First-principles data

The reaction I* + H* → HI(g) (recombinative desorption) at two top atoms that face each other across a trough (Si-I and Ge-H) on H/Si(110) surface, H-covered everywhere but the reaction site (surface supercell of 1.25 nm²) was studied in HSE06-D3(BJ)//r2SCAN+rVV10 (remark: not checked against measurements), where its reaction energy (to the separated products) equals 3.06 eV. A Co atom occupying an Y lattice site in cubic Y2O3 (Ia-3) (yttrium site having 6 oxygen neighbours, mean distance 2.28 Å, excess of spin-up over spin-down worth 3 μB at charge +1 and 4 μB at charge 0, charge +1 relaxed to a metastable form) was studied in r2SCAN meta-GGA (remark: the same atoms are lower as another defect; the host also self-traps holes; such energies were too low in their lab check), where its vertical photoionization energy (hole release from charge +1) equals 1.77 eV. Within ωB97M-V/SMD//B3LYP-D4, the reaction in which H2SO5 oxidises the Ge–Ge bond of the germanium model fragment Ge(GeH3)(OH)2-GeH3 in an aqueous medium (nonconcerted oxidation, 3 additional explicit H₂O, 1 M preformed etchant complex) (remark: this method missed its lab check) is found to have a Gibbs energy of the reactant complex relative to the separated reactants (25 °C) of -1.3 kJ/mol, a Gibbs energy of the intermediate relative to the separated reactants (adduct, 25 °C) of 22.1 kJ/mol and a Gibbs energy of the product complex relative to the separated reactants (25 °C) of -390.0 kJ/mol. O interstitial near the amorphous HfO2/amorphous InGaZnO4 interface (amorphous InGaZnO4 layer, 4.5 Å away from interface 2, bonded to 2 oxygen when the charge is +2, and to 1 indium and 2 zinc when it is -2) was studied in TASK (remark: one site in one model; one charge is only metastable; the glass itself may hold the carrier; not converged with the cell's size; the same calculation in HSE06 missed its lab check), where its transition level above valence band of amorphous InGaZnO4 (+2/+1) equals -0.25 eV. Within rev-vdW-DF2 on r2SCAN+rVV10 geometries, the reaction Si-H + NH3 → Si-NH2 + H2 of one molecule with one Si-H bond in silicon-rich hydrogenated amorphous silicon nitride (SiN:H) with 13% H (modelled as Si52N56H16) (mean over 3 typical bonds) (remark: the same calculation in r2SCAN+rVV10 missed its lab check on reaction energies; the glass is a bond-switching model) is found to have a reaction energy (from the free gas and the empty glass, with the by-product removed to the gas, negative if favourable) of -0.33 eV. Within r2SCAN+rVV10 on rev-vdW-DF2 geometries, an ordered monolayer of the sulfonic acid C12H26O3S (R-SO3H → RSO3* + H*, R = dodecyl, H* on a surface anion) on pristine RuO2(110) (remark: not checked against measurements; r2SCAN+rVV10's magnetism here may be an artefact; a small difference, which magnifies errors; at one density or more, not every molecule is bonded to the surface; at one density or more, protons moved, so the layer isn't quite the equation's product; at one density or more, without spin, though the layer may be magnetic) is found to have a reaction energy per added molecule (on going from 3.40 to 5.10 per nm², negative if favourable) of -1.8 eV. the reaction Rh(CH3C(O)CHC(CH2)O)(cod)* → Rh(cod)* + CH3C(O)CHC(CH2)O* on Rh(100) (cod: 1,5-cyclooctadiene) was studied in rev-vdW-DF2 (remark: this method missed its lab check; a bond is so stretched that an adsorbate may be little more than its pieces; the saddle has no imaginary mode on a rigid slab; the barrier may be too low, as DFT didn't follow the whole path), where its activation barrier from the adsorbed reactant equals 0.41 eV. Within PBEsol on HSE06 geometries, La on Zr's site next to La on Zr's site in ZrSiO4 (I41/amd) (charge +2, spin 2, about C2 symmetry, nucleus: O with 1 Si at 1.66 Å, 1 Zr at 2.15 Å and 1 La at 2.73 Å, 5.14 Å from the atom with the most spin, mean of 2 alike) (remark: the defect's images may have set the spin's place) is found to have an isotropic ¹⁷O hyperfine coupling a of -8.93 MHz, an axial ¹⁷O hyperfine coupling b (A∥ = a + 2b) of -13.8 MHz, a quadrupole coupling eQVzz/h of ¹⁷O of -4.94 MHz and a net spin on the atom (in its Voronoi cell) of 0.365 electrons. Within r2SCAN+rVV10, the reaction Cu* + Cl* + 2 N2H4(g) → Cu vacancy + CuCl(N2H4)2(g) at a top Cu atom (originally bonded to 3 Cl) on CuCl(110) (1.60 nm² cell) (remark: not checked against measurements; the whole slab distorted, so it may not be the real surface) is found to have an overall reaction energy per atom removed of 0.31 eV. A Li interstitial paired with a Sc atom occupying a Hf lattice site in monoclinic HfO2 (lowest-energy configuration for each charge state) was studied in DD-r2SCAN (remark: not checked against measurements), where its lowest principal value of the elastic dipole (positive if it expands the crystal) (charge 0) equals -2.6 eV, its middle principal value of the elastic dipole (positive if it expands the crystal) (charge 0) equals 0.4 eV and its highest principal value of the elastic dipole (positive if it expands the crystal) (charge 0) equals 7.7 eV. The etch step (*O)3SiCl + HCl(g) + H2O(g) → (*O)2SiCl2 + *OH + H2O(g) (HCl breaking the Si-O back bond, with H2O as the proton's relay) on α-cristobalite SiO2(101) with 4.9 Cl per nm² (1.63 nm² cell) was studied in rev-vdW-DF2//r2SCAN+rVV10 (remark: r2SCAN+rVV10 missed its lab check on barriers), where its activation barrier (from the adsorbed state) equals 1.52 eV, its transition-state energy (relative to the separated reactants) equals 0.93 eV and its reverse barrier (from the adsorbed products) equals 0.06 eV. Within HSE06 on r2SCAN geometries, a Ga atom (neighbours O at 1.87, 1.92, 1.94 and 2.09 Å; H at 1.78 Å; nearest metal Ga at 2.91 Å; 1.78 Å from the defect) at an O vacancy holding one H (charge +1; as H on metal; the missing O was bonded to 3 Ga; nearest metals Ga at 1.8 Å, Ga at 2.2 Å, Ga at 2.3 Å, Ga at 3.1 Å and Ga at 3.6 Å) in Ga2O3 in the amorphous state (remark: such values missed their lab check; a learned potential made the glass) is found to have a quadrupole coupling C_Q of ⁷¹Ga of -16.1 MHz and a field-gradient asymmetry η of 0.40.